{"compound": "Ti2RhB2", "space_group": "Cmmm, no. 65", "method": "DFT-r2SCAN", "ρ_calc [g/cm³]": 6.65, "energy relative to the most stable decomposition products [meV atom⁻¹]": 19, "cohesive energy per atom [eV/atom]": 6.41, "Fermi-level density of states [per eV per atom]": 0.47}
{"compound": "Lu2Au3Hg", "space_group": "P4mm, no. 99", "method": "DFT-r2SCAN", "ρ_calc [g/cm³]": 15.49, "cohesive energy per atom [eV/atom]": 4.02, "Fermi-level density of states [per eV per atom]": 0.225}
{"compound": "NdAsTe", "space_group": "Pnma, no. 62", "method": "r2SCAN+rVV10", "ρ_calc [g/cm³]": 7.10, "energy relative to the most stable decomposition products [meV atom⁻¹]": -79}
{"compound": "La3Th", "space_group": "I4/mmm, no. 139", "method": "r2SCAN+rVV10", "ρ_calc [g/cm³]": 7.92, "energy relative to the most stable decomposition products [meV atom⁻¹]": 53, "cohesive energy per atom [eV/atom]": 4.71}
{"compound": "Zn4SCl6", "space_group": "F-43m, no. 216", "method": "r2SCAN+rVV10", "ρ_calc [g/cm³]": 2.87, "cohesive energy per atom [eV/atom]": 2.93}
{"compound": "Ca2NiH6", "space_group": "I4/mmm, no. 139", "method": "DFT-r2SCAN", "ρ_calc [g/cm³]": 2.94, "energy relative to the most stable decomposition products [meV atom⁻¹]": -36, "cohesive energy per atom [eV/atom]": 3.08, "Fermi-level density of states [per eV per atom]": 0.08}
{"compound": "MoO3·H2O", "space_group": "Cmc21", "expt.": "H2MoO4 (phase not stated): density 3.112 g/cm³", "method": "r2SCAN+D4", "ρ_calc [g/cm³]": 3.72, "energy relative to the most stable decomposition products [meV atom⁻¹]": 1}
{"compound": "Cs2AgNbTe4", "space_group": "Fddd, no. 70", "method": "r2SCAN+rVV10", "ρ_calc [g/cm³]": 5.06, "energy relative to the most stable decomposition products [meV atom⁻¹]": -17, "cohesive energy per atom [eV/atom]": 3.51}
{"compound": "Be2B2C", "space_group": "R-3m", "method": "DFT-r2SCAN", "ρ_calc [g/cm³]": 2.60, "energy relative to the most stable decomposition products [meV atom⁻¹]": 487, "cohesive energy per atom [eV/atom]": 5.25, "Fermi-level density of states [per eV per atom]": 0.09}
{"compound": "BiAlF6", "space_group": "Fm-3m", "method": "DFT-r2SCAN", "ρ_calc [g/cm³]": 4.32, "energy relative to the most stable decomposition products [meV atom⁻¹]": 72, "cohesive energy per atom [eV/atom]": 4.56}
{"compound": "cubic perovskite BaPaO3", "method": "DFT-r2SCAN", "ρ_calc [g/cm³]": 7.64, "energy relative to the most stable decomposition products [meV atom⁻¹]": 57, "cohesive energy per atom [eV/atom]": 6.84}
{"compound": "Bi4SnTe4", "space_group": "P-3m1", "expt.": "Bi4SnTe4 (trigonal): density 8.055 g/cm³ (calculated from X-ray lattice parameters)", "method": "optB86b-vdW", "ρ_calc [g/cm³]": 7.90, "energy relative to the most stable decomposition products [meV atom⁻¹]": 14, "Fermi-level density of states [per eV per atom]": 0.01}
{"compound": "PdAg2Au", "space_group": "P4/mmm, no. 123", "method": "DFT-PBE", "ρ_calc [g/cm³]": 12.59, "energy relative to the most stable decomposition products [meV atom⁻¹]": -29, "cohesive energy per atom [eV/atom]": 3.04, "Fermi-level density of states [per eV per atom]": 0.31}
{"compound": "Ni3HgGaS2", "space_group": "R-3m, no. 166", "method": "DFT-r2SCAN", "ρ_calc [g/cm³]": 7.85, "energy relative to the most stable decomposition products [meV atom⁻¹]": 60, "cohesive energy per atom [eV/atom]": 3.67, "Fermi-level density of states [per eV per atom]": 0.25}
{"compound": "BaPtSi", "space_group": "P63/mmc", "method": "DFT-r2SCAN", "ρ_calc [g/cm³]": 7.83, "energy relative to the most stable decomposition products [meV atom⁻¹]": 180, "cohesive energy per atom [eV/atom]": 5.03, "Fermi-level density of states [per eV per atom]": 0.77}
{"compound": "CuGaSi2As4", "space_group": "I-4, no. 82", "method": "DFT-r2SCAN", "ρ_calc [g/cm³]": 4.83, "energy relative to the most stable decomposition products [meV atom⁻¹]": -13, "cohesive energy per atom [eV/atom]": 3.65}
{"compound": "La2CuTe4", "space_group": "P21/m", "expt.": "Cu0.5LaTe2 (alloy, orthorhombic, Pbcm): density 6.84 g/cm³ (X-ray density)", "method": "r2SCAN+rVV10", "ρ_calc [g/cm³]": 6.63, "energy relative to the most stable decomposition products [meV atom⁻¹]": 35, "cohesive energy per atom [eV/atom]": 4.60, "Fermi-level density of states [per eV per atom]": 0.07}
{"compound": "TlZnS2", "space_group": "P-3m1", "method": "r2SCAN+rVV10", "ρ_calc [g/cm³]": 6.20, "energy relative to the most stable decomposition products [meV atom⁻¹]": 59, "cohesive energy per atom [eV/atom]": 3.14}
{"compound": "CsCu2S2", "space_group": "I4/mmm", "method": "DFT-r2SCAN", "ρ_calc [g/cm³]": 4.98, "energy relative to the most stable decomposition products [meV atom⁻¹]": -9, "cohesive energy per atom [eV/atom]": 3.58, "Fermi-level density of states [per eV per atom]": 0.61}
{"compound": "Ag3O", "space_group": "P-31m", "method": "r2SCAN+rVV10", "ρ_calc [g/cm³]": 9.42, "energy relative to the most stable decomposition products [meV atom⁻¹]": -44, "cohesive energy per atom [eV/atom]": 3.23, "Fermi-level density of states [per eV per atom]": 0.14}
{"compound": "Sc2OsIn", "space_group": "P4/mmm, no. 123", "method": "DFT-r2SCAN", "ρ_calc [g/cm³]": 8.48, "energy relative to the most stable decomposition products [meV atom⁻¹]": -102, "cohesive energy per atom [eV/atom]": 5.24, "Fermi-level density of states [per eV per atom]": 0.27}
{"compound": "RbHgCl2", "space_group": "Cmmm, no. 65", "method": "r2SCAN+rVV10", "ρ_calc [g/cm³]": 4.02, "energy relative to the most stable decomposition products [meV atom⁻¹]": 195, "cohesive energy per atom [eV/atom]": 2.36}
{"compound": "ScPtBi", "space_group": "F-43m, no. 216", "method": "DFT-r2SCAN", "ρ_calc [g/cm³]": 10.92, "energy relative to the most stable decomposition products [meV atom⁻¹]": -169, "cohesive energy per atom [eV/atom]": 5.06, "Fermi-level density of states [per eV per atom]": 0.01}
{"compound": "aluminium oxide hydroxide (AlO(OH))", "space_group": "Pmn21, no. 31", "expt.": "density 3.533 g/cm³ (δ)", "method": "DFT-r2SCAN", "ρ_calc [g/cm³]": 3.53, "energy relative to the most stable decomposition products [meV atom⁻¹]": 26, "cohesive energy per atom [eV/atom]": 5.37}